Simulation summary

| Formula | System | Functional | Remark | Result |
|---|---|---|---|---|
| O vacancy in the vicinity of the a-InGaZnO4/a-SiO2 interface (model no. 2) | interface 2, depth 3.0 Å into a-SiO2, 2 silicon neighbors | TASK | one site in one model; one charge is only metastable; the same calculation in HSE06 missed its lab check | E(+2/+1) − E_V, with E_V of amorphous InGaZnO4 2.86 eV |
| V_O–S complex near the a-Al2O3/a-InGaZnO4 interface | a-InGaZnO4 side of interface 2, d = 0.7 Å | r2SCAN | one site in one model; a metastable level in HSE06; the glass itself may hold the carrier; a nearby site is lower; a lower state of another sort isn't counted; includes a wider rearrangement of the stack; an unsure charge correction; the same calculation in HSE06 missed its lab check | E(+3/+2) − E_V, with E_V of amorphous InGaZnO4 0.49 eV |